Computed values

Formula, System, Theory, Remark, log10(R_Cu(111)/R_SiO2) for uptake at 150 °C, log10(R_Cu(111)/R_SiO2) for uptake at 250 °C, log10(R_Cu(111)/R_SiO2) for uptake at 350 °C
clean Cu(111) vs. amorphous SiO2 with 4.1 OH/nm², "initial uptake of (cyclopentadienyl)tris(dimethylamido)hafnium after the inhibitor bis(dimethylamino)dimethylsilane (100 Pa; a full layer wherever it stays), under 10 Pa of precursor", transition-state theory on optB88-vdW//r²SCAN+rVV10 (no better than guessing on published processes), "r2SCAN+rVV10 missed its lab check on sticking probabilities; first steps on ideal surfaces, not a film's selectivity; one patch of a glass that a learned potential made; the slab has a lower form; this approach missed its lab check on selectivity; uptake on Cu(111) may be too high; uptake on SiO2 is rough", 6.4, 6.3, 5.8